Cs2HfBrI5 (I4mm), Te_Br, substituted fraction x = 1/4
functional: OFR2
total spin magnetic moment of the cell: 1.001 μB
largest atomic spin magnetic moment: 0.357 μB

InAl2BN4 (P-42m), v_N^{0}, 32-atom simulation cell
functional: DFT-PBEsol
remark: doubtful
total spin magnetic moment of the cell: 0.167 μB
largest atomic spin magnetic moment: 0.009 μB

CsMgAgS2 (Cmme), S_Ag^{0}, 30-atom simulation cell
functional: DFT-PBEsol
remark: doubtful: the moment doesn't fit the electron count, so bands are partly filled on this k-mesh
total spin magnetic moment of the cell: 0.667 μB
largest atomic spin magnetic moment: 0.202 μB

AgCd2AlTe4 (I-42m), Bi_Te, substituted fraction x = 1/16
functional: rVV10
remark: doubtful
total spin magnetic moment of the cell: 0.314 μB
largest atomic spin magnetic moment: 0.095 μB

magnesium orthogermanate (Pbam), v_Mg^{0}, 28-atom simulation cell
functional: r2SCAN+D3(BJ)
total spin magnetic moment of the cell: 2 μB
largest atomic spin magnetic moment: 0.546 μB

Zr2TiGeO8 (C222), Nb_Ti, substituted fraction x = 1/4
functional: DD-r2SCANH
total spin magnetic moment of the cell: 1 μB
largest atomic spin magnetic moment: 0.735 μB

TiVMo2O10 (P4), Ta_Mo, substituted fraction x = 1/4
functional: DFT-PBEsol
total spin magnetic moment of the cell: 0.997 μB
largest atomic spin magnetic moment: 0.379 μB

beta-bismuth tantalate, Ru_Bi (site 2 of 2), substituted fraction x = 1/4
functional: TASK
total spin magnetic moment of the cell: 3 μB
largest atomic spin magnetic moment: 2.397 μB

MgMn2O8, W substituting for Mn in a sheet, 1 in 6
functional: mTASK
total spin magnetic moment of the cell: 1 μB

CuZn2P2O8 (P-1), neutral O vacancy (site 3 of 4), 26-atom cell
functional: AM05
total spin magnetic moment of the cell: 0.000 μB
largest atomic spin magnetic moment: 0.467 μB

SrTiF5 (C2/c), Pb_Ti, substituted fraction x = 1/4
functional: vdW-DF-cx
total spin magnetic moment of the cell: 2 μB
largest atomic spin magnetic moment: 0.884 μB

β-HfMo2O8 (C2/c), V substituting for Mo, 1 in 8
functional: DFT-r2SCAN
total spin magnetic moment of the cell: 1 μB
largest atomic spin magnetic moment: 0.709 μB

Ir4Cu3O12 (Im-3), Mn_Ir, substituted fraction x = 1/8
functional: DFT-PBEsol
remark: doubtful
total spin magnetic moment of the cell: 5.21 μB

Ga2S2Se (I41md), Sn substituting for Ga, 1 in 12
functional: DFT-r2SCAN
total spin magnetic moment of the cell: 1 μB
largest atomic spin magnetic moment: 0.222 μB

InAl3Te4 (P63mc), As substituting for Te (site 1 of 4), 1 in 24
functional: r2SCAN+D3(BJ)
remark: doubtful: the moment doesn't fit the electron count, so bands are partly filled on this k-mesh
total spin magnetic moment of the cell: 0.556 μB
largest atomic spin magnetic moment: 0.082 μB

lithium chromate (R-3), N_O (site 3 of 4), substituted fraction x = 1/24
functional: DFT-r2SCAN
total spin magnetic moment of the cell: 1 μB
largest atomic spin magnetic moment: 0.583 μB

zinc peroxide (Pa-3), Fe_Zn, 25% Fe substitution
functional: r2SCAN+SOC
total spin magnetic moment of the cell: 0.001 μB
largest atomic spin magnetic moment: 2.315 μB
largest single-atom μ_orb (magnitude): 0.007 μB

ZrTiSnS6 (P3m1), neutral Sn interstitial, 36-atom cell
functional: r2SCAN+D3(BJ)
remark: doubtful: the moment doesn't fit the electron count, so bands are partly filled on this k-mesh
total spin magnetic moment of the cell: 0.666 μB
largest atomic spin magnetic moment: 0.070 μB

Al7P2As3Sb2 (R3m), Si_P (site 2 of 2), substituted fraction x = 1/8
functional: DFT-HSE06
remark: doubtful
total spin magnetic moment of the cell: 0.000 μB
largest atomic spin magnetic moment: 0.000 μB

stannite copper zinc germanium selenide, Re_Cu, substituted fraction x = 1/8
functional: PBE0
remark: doubtful
total spin magnetic moment of the cell: 0.250 μB
largest atomic spin magnetic moment: 0.021 μB

RbAgPtF6 (P312), Ag_i^{0}, 27-atom simulation cell
functional: DFT-r2SCAN
remark: doubtful: the moment doesn't fit the electron count, so bands are partly filled on this k-mesh
total spin magnetic moment of the cell: 0.545 μB
largest atomic spin magnetic moment: 0.112 μB

magnesium metasilicate ilmenite, Ga_Si, substituted fraction x = 1/8
functional: DFT-PBEsol
total spin magnetic moment of the cell: 1 μB
largest atomic spin magnetic moment: 0.089 μB

Y2Sc4InN7 (R-3m), Cd_Sc (site 2 of 2), substituted fraction x = 1/12
functional: DFT-PBEsol
remark: doubtful
total spin magnetic moment of the cell: 0.293 μB
largest atomic spin magnetic moment: 0.025 μB

perovskite YTiO3 (Pnma), Mg substituting for Y, 1 in 8
functional: HLE17
total spin magnetic moment of the cell: 7 μB
largest atomic spin magnetic moment: 0.863 μB